Simulation summary

1. Na3PN2O6 in Imm2: PBE+D3(BJ) E_mix (ref. NaNO2 and NaPO2, both Imm2) 10.04 meV atom⁻¹